Computed values

[SevenNet-l3i5 (machine-learned potential)] AuGaZr in F-43m, +1.5% uniaxial deformation along [001]: total energy per atom referenced to zero strain = 0.969 meV per atom, uniaxial stress σ (positive in tension) = 0.968 GPa
[r2SCAN+D3(BJ)] Al2O4Zn spinel in Fd-3m, -0.75% uniaxial deformation along [111]: total energy per atom referenced to zero strain = 0.601 meV per atom, uniaxial stress σ (positive in tension) = -2.747 GPa
[CHGNet 0.3.0+D3(BJ) (machine-learned potential)] K2Li2TiSe4 in C222, +1.5% shear strain between [100] and [001]: total energy per atom referenced to zero strain = 0.096 meV per atom, τ = 0.080 GPa
[DFT-r2SCAN] Ag2PtF6 in R-3, +1.5% shear strain between [1-100] and [0001]: total energy per atom referenced to zero strain = 0.103 meV per atom, τ = 0.155 GPa
[SevenNet-0 (machine-learned potential)] NbO in Pm-3m, +1% biaxial strain parallel to (110): total energy per atom referenced to zero strain = 1.889 meV per atom, mean biaxial stress (tension positive) = 2.344 GPa
[PET-OMAD-S (machine-learned potential)] ordered AlP0.25As0.75 in R3m, +2% biaxial strain parallel to (0001): total energy per atom referenced to zero strain = 8.346 meV per atom, mean biaxial stress (tension positive) = 2.933 GPa
[DFT-r2SCAN] Cl5FFr2GaNa in I4mm, applied [110]–[001] shear of +5.4%: total energy per atom referenced to zero strain = 4.312 meV per atom, τ = 0.964 GPa
[PET-OMAD-S (machine-learned potential)] n = 3 Ruddlesden–Popper O10Sr4Ti3, -0.5% biaxial strain parallel to (001): total energy per atom referenced to zero strain = 0.617 meV per atom, mean biaxial stress (tension positive) = -1.605 GPa
[PET-MAD-S 1.6 (machine-learned potential)] wurtzite AlN in P63mc, +3.38% shear strain between [0001] and [11-20]: total energy per atom referenced to zero strain = 4.360 meV per atom, τ = 3.977 GPa
[optB88-vdW] ordered Cd0.5Hg0.5S0.5Te0.5 in Cm, applied [010]–[001] shear of +3.6%: total energy per atom referenced to zero strain = 1.610 meV per atom, τ = 0.435 GPa
[DFT-HSE06] Hg6MgSe5Te2 in R3m, -1.6% biaxial strain parallel to (0001): total energy per atom referenced to zero strain = 4.062 meV per atom, mean biaxial stress (tension positive) = -1.320 GPa
[PBEsol+D3(BJ)] C3GeSi4 in P-43m, ε_biax = +3% in the (001) plane, all other strains zero: total energy per atom referenced to zero strain = 24.31 meV per atom, mean biaxial stress (tension positive) = 10.40 GPa
[MACE-MPA-0+D3(BJ) (machine-learned potential)] ordered In0.5Ga0.5S0.5Se0.5 in P63mc, applied [1-100]–[0001] shear of +0.75%: total energy per atom referenced to zero strain = 0.048 meV per atom, τ = 0.078 GPa
[PBEsol+D3(BJ)] antifluorite Li2Te, -1% biaxial strain parallel to (001): total energy per atom referenced to zero strain = 0.772 meV per atom, mean biaxial stress (tension positive) = -0.576 GPa
[optB86b-vdW] ordered Ga0.5Al0.5BN2 in Amm2, ε_biax = -2.25% in the (001) plane, all other strains zero: total energy per atom referenced to zero strain = 16.60 meV per atom, mean biaxial stress (tension positive) = -14.41 GPa
[DFT-PBEsol] C5GeSi6 in P31m, applied [1-100]–[0001] shear of +3%: total energy per atom referenced to zero strain = 3.778 meV per atom, τ = 3.439 GPa
[DFT-r2SCAN] Ag2SSe3SiZn in Cm, ε_biax = -2.4% in the (100) plane, all other strains zero: total energy per atom referenced to zero strain = 11.90 meV per atom, mean biaxial stress (tension positive) = -3.505 GPa
[SevenNet-l3i5+D3(BJ) (machine-learned potential)] FeGeK2Te4 in I-42m, -0.5% uniaxial deformation along [001]: total energy per atom referenced to zero strain = 0.075 meV per atom, uniaxial stress σ (positive in tension) = -0.162 GPa
[PBE0] ordered Sr2Zn0.5Cd0.5Bi2 in Cm, ε_biax = +3.6% in the (001) plane, all other strains zero: total energy per atom referenced to zero strain = 22.82 meV per atom, mean biaxial stress (tension positive) = 2.663 GPa
[PET-OMat-S (machine-learned potential)] GaMg2N4P in Pmn21, ε_biax = +1.6% in the (001) plane, all other strains zero: total energy per atom referenced to zero strain = 6.462 meV per atom, mean biaxial stress (tension positive) = 5.513 GPa
[PET-OMat-S (machine-learned potential)] SnSiO4 in I-4, -3.6% uniaxial strain along [100], other dimensions held: total energy per atom referenced to zero strain = 3.658 meV per atom, uniaxial stress σ (positive in tension) = -1.734 GPa
[DFT (LDA)] α-SSn in Pnma, ε_biax = +3% in the (001) plane, all other strains zero: total energy per atom referenced to zero strain = 12.07 meV per atom, mean biaxial stress (tension positive) = 2.530 GPa
[PET-OMAD-S (machine-learned potential)] ZrScRh10 in C2/m, -1.5% uniaxial strain along [100]: total energy per atom referenced to zero strain = 2.479 meV per atom, uniaxial stress σ (positive in tension) = -3.709 GPa
[DFT-r2SCAN] NaCl-type BaO, ε_biax = +1% in the (001) plane, all other strains zero: total energy per atom referenced to zero strain = 1.916 meV per atom, mean biaxial stress (tension positive) = 1.680 GPa